Calculations on MgMnBr$_{6}$ in No. 162 with r²SCAN+U+rVV10 yield an electric field gradient V$_{zz}$ at Mg of -0.38 ×10²¹ V/m², an EFG asymmetry (Mg) of 0.00, an unsigned quadrupole coupling constant (QCC) of Mg of 1.84 MHz, a Mg NQR frequency ν$_{NQR}$ (highest line) of 0.552 MHz, an electric field gradient V$_{zz}$ at Mn of 0.046 ×10²¹ V/m² and an EFG asymmetry (Mn) of 0.03.
With r²SCAN, we obtain for Ti$_{6}$PtIn in No. 200 a rigidity modulus of 63.5 GPa, an E-modulus of 164 GPa, a Poisson's ratio of 0.29, a ρ$_{calc}$ of 7.35 g/cm³, a bulk modulus (K) of 129 GPa and a universal anisotropic index of 0.07.
Calculations on La$_{2}$Rh$_{4}$Sb$_{3}$Te in No. 115 with r²SCAN yield a per-atom electron population of the occupied Sb(5s) states of 1.5, a normalized first moment of the occupied Sb 5s projected density of states about E$_{F}$ of -10.17 eV, a per-atom electron population of the occupied Sb(5p) states of 3.3, a normalized first moment of the occupied Sb 5p projected density of states about E$_{F}$ of -3.74 eV, a per-atom electron population of the occupied Te(5s) states of 1.7 and a normalized first moment of the occupied Te 5s projected density of states about E$_{F}$ of -12.90 eV.
Calculations on PdAg$_{3}$Au$_{2}$ in No. 191 with r²SCAN yield a color coordinate L* of 83, an a* of -1, a CIE 1976 b* coordinate of 5 and a C* of 5.